{"formula": "MgPt3", "sg": "I4/mmm", "xc": "MS0", "density of states within about 0.4 eV of the Fermi level [states/eV per atom]": 0.659}
{"formula": "Ti12Zn2AlGa", "sg": "Fm-3", "xc": "AM05", "density of states within about 0.4 eV of the Fermi level [states/eV per atom]": 1.206}